r2SCAN energies of spin-polarised determinants run on ClV⁺ in 3C-SiC with side Sn and back Ge at (+0.83, +2, −2)% strain finished: triplet-to-singlet excitation energy = 0.11 eV